[r2SCAN+rVV10] La6Ge2Te3Se (space group C2/m), (100) surface, ending in La over LaGeTe: surface energy = 0.77 J/m^2
[r2SCAN+U] CaWF5 (space group C2/c), (10-2) surface, ending in F over CaWF3: surface energy = 0.59 J/m^2
[r2SCAN+rVV10] (01-111)-oriented alpha-antimony telluride surface, outermost layer Te (out of SbTe), subsurface Sb (out of SbTe) and Te: surface energy = 0.31 J/m^2
[r2SCAN] (100)-oriented orthorhombic Ba2Fe2N3 surface (space group No. 64), outermost layer a half-occupied layer of Ba, subsurface Fe2N3: surface energy = 0.49 J/m^2
[r2SCAN] (001)-oriented monoclinic cesium yttrium pyrophosphate surface (space group No. 14), outermost layer O, subsurface O and Cs: surface energy = 0.56 J/m^2
[r2SCAN] (0001)-oriented hexagonal gadolinium oxide surface (space group No. 164), outermost layer O, subsurface Gd: surface energy = 0.92 J/m^2
[r2SCAN] La5Pb3 (space group P63/mcm), (10-10) surface, ending in Pb over La: surface energy = 0.85 J/m^2
[r2SCAN] (110)-oriented tetragonal SrPd2Al9 surface (space group No. 141), outermost layer a half-occupied layer of SrAl, subsurface 2 Al: surface energy = 0.98 J/m^2
[r2SCAN] Nb2AuSn (space group I4/mmm), (001) surface, ending in half a plane of AuSn over 2 Nb: surface energy = 2.01 J/m^2
[r2SCAN] CsNa2Si17 (space group Fd-3m), (100) surface, ending in half a plane of Na over 2 Si: surface energy = 0.87 J/m^2
[r2SCAN] (21-30)-oriented 4H-zinc sulfide surface (space group No. 186), outermost layer a half-occupied layer of Zn2S2, subsurface ZnS: surface energy = 0.65 J/m^2
[r2SCAN] (10-10)-oriented hexagonal Ni3In surface (space group No. 194), outermost layer In, subsurface Ni: surface energy = 1.40 J/m^2
[r2SCAN] (010)-oriented monoclinic titanium(III) sulfide surface (space group No. 12), outermost layer TiS2, subsurface Ti2S2: surface energy = 0.58 J/m^2
[r2SCAN] Ni2B (space group I4/mcm), (110) surface, ending in half a plane of Ni over Ni: surface energy = 2.73 J/m^2
[r2SCAN] (110)-oriented monoclinic Ba2AgMoO6 surface (space group No. 12), outermost layer a half-occupied layer of Ag, subsurface BaO2: surface energy = 0.68 J/m^2
[r2SCAN] (20-1)-oriented monoclinic Ba2Nb6O15(TeO3)2 surface (space group No. 12), outermost layer a half-occupied layer of O, subsurface O: surface energy = 0.73 J/m^2
[r2SCAN+rVV10] (10-11)-oriented rhombohedral ordered BaTe0.5Se0.5 surface (space group No. 166), outermost layer a half-occupied layer of Te, subsurface Ba: surface energy = 0.69 J/m^2
[r2SCAN+U] Ba2MnTaO6 (space group I4/mmm), (001) surface, ending in half a plane of Ba over O: surface energy = 1.11 J/m^2
[r2SCAN] La2AuSn2 (space group C2/m), (001) surface, ending in Sn over Au: surface energy = 0.78 J/m^2
[r2SCAN] Mg4In2N (space group I41/amd), (101) surface, ending in Mg over MgN, Mg and In: surface energy = 0.87 J/m^2
[r2SCAN] Y11Sn10 (space group I4/mmm), (101) surface, ending in 2 Sn over Y: surface energy = 0.95 J/m^2
[r2SCAN+rVV10] (110)-oriented cubic SrBi3 surface (space group No. 221), outermost layer a half-occupied layer of Bi, subsurface SrBi: surface energy = 0.61 J/m^2
[r2SCAN] (110)-oriented tetragonal W2Ga5 surface (space group No. 127), outermost layer 2 Ga (out of WGa2), subsurface W (out of WGa2) and 2 Ga: surface energy = 1.47 J/m^2
[r2SCAN] (01-12)-oriented rhombohedral ordered Ga0.5Al0.5F3 surface (space group No. 148), outermost layer F, subsurface 2 F: surface energy = 0.95 J/m^2
[r2SCAN] (101)-oriented tetragonal ScTaRu2 surface (space group No. 123), outermost layer a half-occupied layer of Sc, subsurface Ru: surface energy = 2.78 J/m^2
[r2SCAN+rVV10] (321)-oriented alpha-cesium chloride surface (space group No. 221), outermost layer CsCl, subsurface CsCl: surface energy = 0.29 J/m^2
[r2SCAN] (010)-oriented beta-iron tetraphosphide surface, outermost layer FeP2, subsurface 2 P: surface energy = 1.65 J/m^2
[r2SCAN] (001)-oriented monoclinic AgMnS2 surface (space group No. 12), outermost layer a half-occupied layer of Ag, subsurface S: surface energy = 0.89 J/m^2
[r2SCAN] (001)-oriented monoclinic RuSbS surface (space group No. 14), outermost layer Sb, subsurface S: surface energy = 1.18 J/m^2
[r2SCAN] PtGaCrO6 (space group P42nm), (110) surface, ending in 3 O over Pt2Ga2Cr2O6: surface energy = 1.08 J/m^2
[r2SCAN] BaAl2Si2O8 (space group C2/c), (11-1) surface, ending in AlSi over 2 O: surface energy = 1.16 J/m^2
[r2SCAN] Ca2O(SO4) (space group C2/m), (100) surface, ending in O over 2 O, S, O, Ca and Ca: surface energy = 0.67 J/m^2